formula, space group, case, method, remark, ¹⁷O HFC principal value A_ii (lowest in magnitude) [MHz], oxygen-17 hyperfine interaction tensor eigenvalue with the middle absolute value [MHz], principal component of A(¹⁷O) with the largest absolute value [MHz], core spin-polarisation contribution to A_iso(¹⁷O) [MHz]
monoclinic zirconia, -, "pair made of Zr-site Ga and Zr-site Sc, charge -1, spin 1/2, about C1 symmetry, nucleus: O with 3 Zr at 2.05 to 2.20 Å, 2.73 Å from the atom with the most spin", HSE06, this charge is never the stable one, -2.14, -2.49, -24.9, 6.22
argutite (germanium dioxide), -, "Ge-site Hg, charge 0, spin 1, about D2h symmetry, nucleus: O with 3 Ge at 1.87 to 1.91 Å, 4.45 Å from the atom with the most spin, mean of 8 alike", HSE06, -, 0.03, 0.12, -3.60, 0.90
α-alumina, -, "pair made of Al-site Ga and Al-site La, charge -1, spin 1/2, about C1 symmetry, nucleus: O with 3 Al at 1.81 to 1.92 Å and 1 Ga at 1.98 Å, 1.98 Å from the atom with the most spin", HSE06, this charge is never the stable one, -147, -147, -199, 11.7
ordered Hf0.5Zr0.5O2, "Pc, #7", "pair made of Hf-site La and Hf-site Y, polar orthorhombic phase, Hf and Zr in alternate (001) planes, charge -1, spin 1/2, about C1 symmetry, nucleus: O with 1 Zr at 2.07 Å, 1 O at 2.13 Å, 1 Y at 2.22 Å and 1 La at 2.29 Å, with the most spin", HSE06, this charge is never the stable one, 29.9, 31.1, -236, 76.4
A-lanthanum oxide, -, "pair made of La-site Sr and the H interstitial, charge -1, spin 1/2, about Cs symmetry, nucleus: O with 3 La at 2.32 to 2.34 Å, 1 H at 2.47 Å and 1 Sr at 2.58 Å, 2.47 Å from the atom with the most spin", HSE06, this charge is never the stable one, -2.09, -2.24, -32.4, 8.62
monoclinic hafnium oxide, -, "pair made of Hf-site Sr and Hf-site Ta, charge -2, spin 1/2, about C1 symmetry, nucleus: O with 1 Hf at 1.98 Å, 1 Ta at 2.00 Å and 1 Sr at 2.43 Å, 2.0 Å from the atom with the most spin", HSE06, -, -2.00, 8.73, 10.0, 0.79
beta-gallium oxide, "C2/m, #12", "pair made of Ga-site Be and O-site C, charge 0, spin 1/2, on the Ga site with 4 O at a mean 1.84 Å and the O site with 3 Ga at a mean 1.87 Å, about C1 symmetry, nucleus: O with 1 C at 1.47 Å and 3 Ga at 1.99 to 2.23 Å, 1.47 Å from the atom with the most spin", HSE06, this charge is never the stable one, 0.55, 2.48, -25.7, 5.44
sinoite (disilicon dinitride oxide), -, "Si-site Mn, charge -1, spin 2, about C1 symmetry, nucleus: O with 1 Si at 1.60 Å and 1 Mn at 1.81 Å, 1.81 Å from the atom with the most spin", HSE06, -, 3.39, -3.43, -5.41, 1.90
B1 magnesium oxide, -, "pair made of O-site N and Mg-site Ti, charge 0, spin 1/2, about C4v symmetry, nucleus: O with 5 Mg at 2.09 to 2.14 Å and 1 Ti at 2.13 Å, 2.13 Å from the atom with the most spin, mean of 4 alike", HSE06, -, 4.62, 4.88, -6.28, 1.79
zircon-type hafnium silicate, -, "pair made of a Si-on-Hf antisite defect and the O vacancy, charge +1, spin 1/2, about Cs symmetry, nucleus: O with 1 Si at 1.59 Å and 1 Hf at 2.00 Å, 3.51 Å from the atom with the most spin, mean of 2 alike", HSE06, this charge is never the stable one, -3.07, -3.13, -7.82, 1.06
antiferrodistortive strontium titanate, -, "Ti-site Os, charge 0, spin 1, about C1 symmetry, nucleus: O with 1 Ti at 1.93 Å, 1 Os at 1.99 Å and 3 Sr at 2.67 to 2.81 Å, 1.99 Å from the atom with the most spin", HSE06, some of the distortion may be the host's own, 2.11, 4.13, -7.67, 2.70
wurtzite AlN, P63mc, "C on N's site next to O on N's site, charge +1, spin 1/2, about C1 symmetry, nucleus: O with 4 Al at 1.93 to 1.96 Å, part of the defect, 3.13 Å from the atom with the most spin", HSE06, -, 1.55, 1.85, 1.88, -0.14
monoclinic IGZO (InGaZnO4), "P2/m, #10", "pair made of O-site N and O-site N, Ga and Zn ordered in rows, charge +1, spin 1/2, on the O site with 2 Ga and 2 Zn at a mean 1.99 Å and the O site with 2 Ga and 2 Zn at a mean 1.99 Å, about C2h symmetry, nucleus: O with 2 Ga at 1.88 to 2.16 Å and 2 Zn at 1.97 to 1.99 Å, 3.32 Å from the atom with the most spin, mean of 4 alike", HSE06, -, -1.26, -1.38, -5.88, 1.16
diamond cubic Si, Fd-3m, "Se on Si's site next to interstitial O, charge +1, spin 1/2, about Cs symmetry, nucleus: O with 2 Si at 1.60 to 1.64 Å, part of the defect, 3.86 Å from the atom with the most spin", HSE06, probably depends on the cell's size, 0.56, 0.59, -2.32, 0.73